Within r2SCAN+rVV10, CoCl3 [C2/m] is found to have an avg. interlayer spacing of 5.641 angstrom.
The (010) surface of Bi4S5Se [C2/m] (6.1 Å film) was studied in PET-OMat-S+D3(BJ) (machine-learned potential), where its surface energy equals 0.53 J/m².
A sheet of PtPdTe3Se was studied in r2SCAN+rVV10, where its average DOS within approximately ±0.4 eV of the Fermi level equals 0.462 states/eV per atom.
Substitutional tin on the gallium site (Sn_Ga) (site 2 of 3) in orthorhombic Ca2ZnGa4Al3 [C222] (1 in 12) was studied in BLYP, where its average DOS within approximately ±0.4 eV of the Fermi level equals 0.230 states/eV per atom.